DFT results

Calculations on a nanosheet of Bi1 Ge1 Sb1 Se1 Te3 with DFT-PBEsol (remark: doubtful: it includes the strain energy of another functional's geometry) yield an enthalpy of mixing from the two-dimensional end members GeBiSbTe4 and GeBiSbSe4 of the same structure type of 2.338 meV per atom.